Relaxed structures from a DFT study of interstitial N at the coincidence interface of NiAl(110) with Ru(0001)

They can include metastable forms and reference structures, such as a clean host or a free molecule. Learned potentials proposed many of the starting structures, and made any amorphous part.

A slab (Al56NNi56Ru60), relaxed in r2SCAN with the first 31 atoms held:
173
Lattice="0 8.0993 0 -11.4542 -4.0497 0 0 0 33.82" pbc="T T F"
Ru -9.828 -2.691 12.832
Ru -7.493 -1.33 12.831
Ru -9.79 0.003 12.825
Ru -7.493 1.337 12.831
Ru -2.93 1.274 12.824
Ru -9.828 2.698 12.832
Ru -0.677 2.729 12.812
Ru -5.188 2.769 12.822
Ru -7.566 4.053 12.847
Ru -5.188 5.337 12.822
Ru -0.677 5.376 12.812
Ru -2.93 6.832 12.824
Ru -5.289 0.003 12.898
Ru -0.582 0.003 12.871
Ru -2.924 4.053 12.949
Al -11.429 -2.158 15.034
Al -8.602 -2.04 15.035
Al -5.777 -1.868 15.041
Al -5.777 1.874 15.041
Al -8.602 2.047 15.035
Al -11.429 2.165 15.034
Al -2.874 2.255 15.046
Al -2.874 5.851 15.046
Ni -7.287 0.003 15.085
Ni -4.118 0.003 15.106
Ni -1.669 0.003 15.1
Ni -9.928 4.053 15.083
Ni -4.55 4.053 15.07
Ni -1.196 4.053 15.053
Ni -7.091 4.053 15.24
Ni -10.062 0.003 15.262
N -0.627 0.003 5.44
Ru -1.425 1.424 6.439
Ru -10.456 4.053 6.434
Ru -1.426 6.684 6.439
Ru -8.254 -2.697 6.509
Ru -5.952 -1.355 6.513
Ru -10.51 -1.288 6.522
Ru -8.237 0.008 6.514
Ru -3.748 0.007 6.524
Ru -10.51 1.295 6.523
Ru -5.952 1.36 6.513
Ru -8.255 2.706 6.51
Ru -3.679 2.698 6.509
Ru -5.981 4.055 6.52
Ru -1.385 4.055 6.498
Ru -3.678 5.41 6.508
Ru -9.8 -2.696 8.572
Ru -7.504 -1.346 8.598
Ru -9.786 0.004 8.575
Ru -5.226 0.003 8.581
Ru -0.629 0.003 8.634
Ru -7.504 1.355 8.6
Ru -2.916 1.356 8.568
Ru -9.8 2.704 8.573
Ru -5.215 2.709 8.592
Ru -0.637 2.697 8.567
Ru -7.509 4.054 8.579
Ru -2.927 4.053 8.594
Ru -5.216 5.398 8.592
Ru -0.638 5.41 8.566
Ru -2.916 6.751 8.565
Ru -8.273 -2.699 10.73
Ru -5.966 -1.349 10.732
Ru -8.265 0.003 10.739
Ru -3.708 0.003 10.715
Ru -1.392 1.346 10.743
Ru -5.965 1.356 10.73
Ru -8.272 2.706 10.731
Ru -3.672 2.7 10.738
Ru -10.541 4.053 10.698
Ru -5.995 4.053 10.742
Ru -1.397 4.053 10.673
Ru -3.671 5.406 10.738
Ru -1.392 6.759 10.743
Ru -10.561 -1.34 10.757
Ru -10.562 1.345 10.757
Ni -10.042 -2.043 17.095
Ni -7.16 -2 17.096
Al -8.601 0.005 17.136
Al -5.716 0.005 17.073
Al -0.038 0.005 17.058
Ni -7.16 2.01 17.096
Ni -4.301 2.039 17.066
Ni -1.449 2.04 17.063
Ni -10.041 2.053 17.095
Al -8.59 4.055 17.119
Al -2.874 4.054 17.077
Ni -4.299 6.071 17.066
Ni -1.45 6.07 17.063
Al -2.88 0.006 17.159
Al -5.722 4.055 17.171
Al -0.026 4.055 17.158
Al -8.602 -2.018 19.13
Al -5.73 -2.015 19.129
Ni -10.038 0.008 19.142
Ni -7.156 0.007 19.115
Ni -4.311 0.008 19.135
Ni -1.437 0.008 19.126
Al -8.601 2.032 19.13
Al -5.73 2.03 19.129
Al -2.874 2.033 19.123
Al -0.018 2.029 19.124
Ni -10.044 4.057 19.103
Ni -7.169 4.057 19.145
Ni -4.289 4.057 19.141
Ni -1.457 4.058 19.138
Al -2.874 6.081 19.124
Al -0.018 6.086 19.124
Ni -10.035 -2.012 21.154
Ni -7.17 -2.019 21.156
Al -8.597 0.009 21.154
Al -5.74 0.009 21.158
Al -2.873 0.009 21.154
Al -0.008 0.009 21.152
Ni -10.035 2.031 21.154
Ni -7.169 2.037 21.157
Ni -4.304 2.033 21.16
Ni -1.442 2.032 21.159
Al -8.609 4.058 21.153
Al -5.735 4.058 21.16
Al -2.872 4.058 21.166
Al -0.014 4.058 21.159
Ni -4.304 6.084 21.161
Ni -1.442 6.085 21.157
Al -8.602 -2.015 23.174
Al -5.738 -2.015 23.176
Ni -10.032 0.01 23.197
Ni -7.17 0.009 23.194
Ni -4.306 0.009 23.193
Ni -1.44 0.009 23.191
Al -8.602 2.034 23.174
Al -5.738 2.034 23.176
Al -2.873 2.034 23.178
Al -0.01 2.034 23.176
Ni -10.033 4.059 23.192
Ni -7.172 4.059 23.195
Ni -4.305 4.06 23.197
Ni -1.441 4.059 23.199
Al -2.873 6.085 23.178
Al -0.01 6.084 23.175
Ni -10.032 -2.013 25.186
Ni -7.171 -2.015 25.185
Al -8.601 0.011 25.214
Al -5.738 0.011 25.214
Al -2.873 0.011 25.212
Al -0.01 0.011 25.213
Ni -10.033 2.034 25.186
Ni -7.17 2.036 25.186
Ni -4.306 2.036 25.186
Ni -1.441 2.036 25.188
Al -8.602 4.06 25.213
Al -5.738 4.06 25.214
Al -2.874 4.06 25.218
Al -0.009 4.06 25.215
Ni -4.306 6.085 25.187
Ni -1.441 6.085 25.186
Ni -10.032 0.011 27.128
Ni -7.171 0.011 27.126
Ni -4.304 0.011 27.125
Ni -1.443 0.011 27.126
Ni -10.032 4.061 27.126
Ni -7.169 4.061 27.127
Ni -4.308 4.061 27.128
Ni -1.44 4.061 27.129
Al -8.601 -2.014 27.309
Al -5.738 -2.013 27.308
Al -8.601 2.036 27.309
Al -5.738 2.035 27.308
Al -2.874 2.036 27.308
Al -0.01 2.035 27.309
Al -2.874 6.085 27.308
Al -0.01 6.086 27.309
